1. Mg3La4Sn (R-3m, rhombohedral): WC DOS within ~0.2 eV of EF 1.012 states/eV per atom
2. NaBaAgHfS4 (I-4, tetragonal): DSH calculated energy band gap 3.59 eV